isolated slab with 6 metal-atom layers built from bulk antipolar Pbca ZrO2 in the (001) orientation, 10.1 × 5.3 × 5.1 Å cell setting, bare surfaces, 2 Zr replaced by La in the 2nd cation layer and 1 O removed from the slab per 53 Å² cell
functional: r2SCAN on r2SCAN+rVV10 geometries
remark: not checked against measurements
ΔE_sol(La) (hex. La2O3 in, monoclinic ZrO2 out): -0.297 eV per La
doping-induced change in the vacuum level difference (dopant-side surface minus opposite surface): 1.29 eV

silicon carbide (P6_3mc, hexagonal), Ga_Si at the C-core 90° Shockley partial in the basal plane, 4H polytype, Burgers vector 1/3⟨1-100⟩, line along ⟨11-20⟩, glide plane (0001), core structure: glide set, with the single-period reconstruction, one defect per 12.3 Å of line
functional: HSE06 on r2SCAN geometries
remark: not checked against measurements
most stable charge state at the dislocation core with the Fermi level at mid-gap: -1 e
most stable charge state in the bulk with the Fermi level at mid-gap: -1 e
charge transition level ε(0/-1) at the dislocation core, relative to the bulk VBM: 0.75 eV
bulk defect level (0/-1) above Ev: 0.17 eV

zircon-type hafnium silicate, Al_Si-N_O associate, charge +1, spin 1/2, about C1 symmetry, nucleus: O with 1 N at 1.43 Å, 1 Si at 1.75 Å and 2 Hf at 2.42 to 2.43 Å, 1.43 Å from the atom with the most spin
functional: HSE06
remark: this charge is never the stable one
Np↑ − Np↓ in the atom's PAW sphere: 0.030 electrons

silanol-terminated SiO2 (α-cristobalite, (101) face) with 4.9 single ≡Si–OH sites per nm², surface O atom (bonded to H and Si, and to Al of the adsorbate; level with the adsorbate-free surface's top heavy atom) beside the adsorbed product of the step O-AlEt2* → O-Al(CH2CH2)* + C2H6 (earlier: AlEt3 monomer binds at O-H and loses Et as C2H6), at a coverage of 0.61/nm²
functional: PBEsol ΔSCF on r2SCAN+rVV10 geometries
remark: its lab check passed, but had no case like this; the product may have lower forms
O 1s core-level binding energy (CLBE, from the surface's pre-adsorption vacuum level, aligned to one measured peak): 540.21 eV
XPS chemical shift of O 1s from the substrate component: 2.26 eV

Br-Ge(111) surface with each top Ge atom singly terminated, etch step (*Ge)2GeBr2 → the surface without it + GeBr2(g) (GeBr2 leaving; once the site has reacted with 1 HBr), supercell cross-section 1.25 nm²
functional: rev-vdW-DF2//r2SCAN+rVV10
remark: r2SCAN+rVV10 missed its lab check on desorption; includes the relief of any strain from the step before; includes the strain of a crowded layer
ΔEr (final state: separated products): -0.20 eV
desorption energy E_des of the volatile product: 0.49 eV

wurtzite aluminum nitride, Sc_Al-V_N associate, charge -1, spin 1, about Cs symmetry, nucleus: Al with 3 N at 1.92 to 1.94 Å, 2.87 Å from the atom with the most spin, mean of 2 alike
functional: r2SCAN on HSE06 geometries
aluminum-27 nuclear quadrupole coupling eQV_zz/h: -3.34 MHz
Voronoi spin population of the atom: 0.238 electrons

one Cd atom on free-standing monolayer 1T-HfSe2 with two Se vacancies, one in each face and as close as they can be, where it lands
functional: r2SCAN+rVV10
remark: this method missed its lab check
vertical distance from the sheet midplane: 1.78 Å

iridium (Fm-3m, cubic), Sn randomly substituted for Ir, concentration of 5.8 per 100 host sites, no thermal vibrations, isotropic average
functional: LDA + Kubo-Greenwood on PBEsol geometries
ρ0: 26.0 micro-ohm cm
specific residual resistivity of the defects ρ0/c: 4.5 μΩ cm per % of sites

tetragonal (P42/nmc) ZrO2 with Y on 3.12% of the cation sites, Gd on 3.12% of the cation sites and compensating vacancies on 1.56% of the O sites, stress-free, one quasi-random Zr30YGdO63 cell
functional: r2SCAN+rVV10
remark: not checked against measurements
shortest pseudocubic lattice parameter: 5.100 Å
intermediate pseudocubic lattice parameter: 5.107 Å
longest pseudocubic lattice parameter: 5.184 Å

beta-silicon nitride (P6_3/m, hexagonal), Hf_Si-V_N associate, at the N site with 3 Si neighbors (average distance 1.73 Å), spin moment 0 μB in the +3 charge state and 1 μB in the +2 charge state, with the +2 charge state in a metastable structure
functional: r²SCAN
remark: one charge is never the lowest (negative U); one vibration describes it poorly; one charge would lose its carrier to a band; from an extrapolated curve; such values missed their lab check
S (q = +3, from the q = +2 geometry): 44

Hf0.5Zr0.5O2 (Pca2₁) doped with Ce at 12.5% of the cation sublattice, polar-phase (111) in-plane lattice, ε∥ = 0%, this phase in its lowest-energy epitaxial orientation, single quasirandom Hf14Zr14Ce4O64 supercell
functional: r2SCAN+rVV10
ECN of Ce: 6.8
average bond distance of Ce to its bonded neighbors: 2.271 Å
ECN of Hf: 6.8
average bond distance of Hf to its bonded neighbors: 2.138 Å
ECN of Zr: 6.7
average bond distance of Zr to its bonded neighbors: 2.149 Å

elementary step Ti(CH2)Cl3* → TiCl3* + CH2* on Ti5Si3(0001) with mixed Si/Ti termination
functional: rev-vdW-DF2
remark: the program warned about an electronic state
Ti–C distance in the transition state, breaking bond: 2.77 Å
TS imaginary mode frequency with a frozen slab (absolute value): 47 cm^-1
net Bader charge of the adsorbate at the transition state: -1.29 e
E_ZPE(TS) − E_ZPE(IS): 0.00 eV

gas-phase ligand metathesis Zr(N(CH3)2)4 + Si2H6 → ZrH(N(CH3)2)3 + CH3N(CH3)SiH2SiH3
functional: transition-state theory with Eckart tunneling on ωB97M-V//ωB97X-D3(BJ)
remark: not checked against measurements
log₁₀[k∞(100 °C)/(cm³ molec⁻¹ s⁻¹)]: -18.7
log₁₀[k∞(200 °C)/(cm³ molec⁻¹ s⁻¹)]: -18.1
log₁₀[k∞(300 °C)/(cm³ molec⁻¹ s⁻¹)]: -17.7
log₁₀[k∞(400 °C)/(cm³ molec⁻¹ s⁻¹)]: -17.3

diffusion of the O interstitial or interstitialcy along the (11-22) twin boundary in WC-type TaN
functional: PBEsol
remark: not checked against measurements
migration barrier Em, [1-100] direction: 2.44 eV
migration barrier Em, [11-2-3] direction: 0.40 eV
lowest activation energy for migration along the boundary minus that in the bulk: -3.20 eV
migration barrier in the easiest direction minus the bulk's, plus the segregation energy: -7.09 eV

individual Ti atom on the (100) surface of Pd
functional: PBEsol
remark: the adatom is metastable, as it's lower once it enters or rearranges the surface
nearest-neighbor Pd distance at the lowest-energy site: 2.31 Å
height above the topmost atom of the clean surface at the most stable adsorption site: 1.08 Å
net Bader charge at the lowest-energy adsorption site: 1.28 e
abs(μ_spin) on the adatom (Hirshfeld, lowest site): 0.00 μ_B

a free-standing (011) film of 8 cation layers cut from polar orthorhombic (Pca21) ZrO2, polar axis c, with 1 × (F⁻ added on the positive face and H⁺ added on the negative face) per 38 Å² cell
functional: LDA on r2SCAN+rVV10 geometries
remark: not checked against measurements; the bare film is only metastable
adsorption energy ΔE_ads of HF on the bare slab, normalized per pair of surface charges added (negative if stabilizing): -3.337 eV

adsorbate-free diamond(001)-2×1, neutral S atom on C's site, periodic surface cell, 1.01 nm²
functional: HSE06-D3(BJ)//r2SCAN+rVV10
remark: r2SCAN+rVV10 missed its lab check; a carrier lies partly on the slab's underside; a structure isn't fully relaxed; its electronic state is in doubt; the reference's carrier lies at the surface, so it depends on that one's depth
second-layer (first subsurface layer) segregation energy, referenced to the ninth layer, negative if favourable: -6.17 eV

one H atom on free-standing monolayer 1H-MoS2 with two S vacancies, one in each face and as close as they can be, where it lands
functional: r2SCAN+rVV10
distance d from the membrane midplane: 0.94 Å
Bader effective charge of H: -0.46 e
site-projected magnetic moment of H inside its PAW sphere: 0.00 μ_B
distance from the guest H to the nearest Mo atom in the sheet: 1.94 Å
maximum atomic displacement in the sheet: 0.11 Å
total magnetic moment μ_tot (spin contribution): 1 μ_B

elementary step Ru(acac)2(CO)2(ads) → Ru(acac)(CO)2(ads) + acac(ads) on NH-precovered Ru(10-15) (5.9 NH/nm²), 1.69 nm² cell, acac: acetylacetonate
functional: harmonic transition-state theory on r2SCAN+rVV10//rev-vdW-DF2
remark: the same calculation in rev-vdW-DF2 missed its lab check on clean surfaces' barriers; the layer rearranges into a higher form than its reference, and a lower one may exist; the search may have missed a lower arrangement of the layer; DFT didn't follow the whole path; may be too fast, as any rise to the separated fragments isn't counted
log10(kf/s⁻¹) at 200 °C: -4.4
log10(kf/s⁻¹) at 300 °C: -1.0
log10(kf/s⁻¹) at 400 °C: 1.5
log10 γ (reaction probability per gas-phase collision with the surface, no blocking by the layer, 300 °C): 0.0

five-coordinate site of GaF3(01-12), ligand transfer F* + AlCl(CH3)2 → Cl* + AlF(CH3)2, which hands Cl to a top Ga atom (originally bonded to 5 F; already with 2 Cl in place of as many F), 2.01 nm^2 surface supercell
functional: r2SCAN+rVV10
remark: not checked against measurements; other bonds change too; the ligand ends on another atom
reaction energy from the separated reactants to the separated products: -0.50 eV

CH3C(C)CH* dissociating to CH3CC* + CH* on Al/Cu-terminated θ-CuAl2 (101)
functional: harmonic transition-state theory on optB88-vdW//rev-vdW-DF2
remark: the same calculation in rev-vdW-DF2 missed its lab check on barriers
log10(kf/s⁻¹) at 200 °C: -3.6
log10(kf/s⁻¹) at 300 °C: -0.7
log10(kf/s⁻¹) at 400 °C: 1.3
log10 of the reverse rate coefficient in s⁻¹ per surface site at 300 °C, for unit coverages of the reacting species: 7.2

amorphous In-Ga-Zn-O (In:Ga:Zn = 1:4:1), O atom (bonded to 3 Ga; 3.25 Å from the defect) at interstitial H (charge -1; as a hydroxyl; nearest metals Ga at 2.4 Å, Ga at 2.5 Å, Ga at 2.6 Å, Ga at 3.0 Å and In at 3.1 Å)
functional: r²SCAN
remark: not checked against measurements; a learned potential made the glass; metals trap two of the electrons, and in HSE06 such forms are almost never as stable as charge +1; without the cell's charged background, about 0.2 eV higher per unit of positive charge; with the core hole its sign may differ
initial-state O 1s core-level binding energy shift relative to the O average in the defect-free film: 0.02 eV
initial-state ΔBE(O 1s) vs. the same atom without the defect: 0.13 eV

Zn/Sb co-substituted rutile TiO2 (1 Zn and 2 Sb per 16 f.u., each replacing one Ti), energetically most favorable arrangement found, stress-free (P1), referred to the ideal rutile cell with a ≤ b
functional: r2SCAN+rVV10
remark: this method missed its lab check; the rutile cell can't hold a distortion that may lower it; functionals disagree on whether it's polar; the cell is polar, so this may be a frozen ferroelectric's response; its symmetry isn't settled; undoped rutile TiO2 comes out much too soft
soft-mode frequency along the a axis: 14 cm^-1
soft-mode frequency (E ∥ b): 14 cm^-1
ω_soft (E ∥ c): 45 cm^-1
proportion of the ionic dielectric response along a arising from the soft phonon: 0.93
Δε_soft/ε_ion along b: 0.93
Δε_soft/ε_ion along c: 0.64

Mg in place of Hf at the 180° domain wall on (100) in polar orthorhombic (Pca21) Hf0.5Zr0.5O2, with the tetragonal pattern reversed and the polar layers in register, cations ordered in planes that alternate along c, charge -2, defect at (0, 0, 0) of the non-polar parent's cell, one defect per 51 Å² of wall, wall moving with oxygen crossing the cation plane
functional: r2SCAN on r2SCAN+rVV10 geometries
remark: not checked against measurements; the wall slides freely from some places; uncorrected for its images' field, which can attract the wall
overall DW propagation barrier across the defect site (easier direction): 0.373 eV
ΔE_barrier for the DW to pass the defect, overall, harder direction: 0.480 eV